DFT results

RPBE gives tetragonal Zr4N5H(1 3 0) [I4, No. 79] an E_ad of N using RPBE of 0.61 eV.
RPBE predicts that monoclinic Bi3RhLa6Se2(1 0 -1) [C2/m, No. 12] has an E_ad of N using RPBE of -1.08 eV.
RPBE predicts that orthorhombic Al2OsY(0 1 0) [Cmcm, No. 63] has an E_ad of N using RPBE of -0.83 eV.
RPBE predicts that cubic Mo3As [Pm-3n, No. 223] (slab: large) has an E_ad of N using RPBE of -0.70 eV and a RPBE adsorption energy of N relative to that of O of 0.21 eV.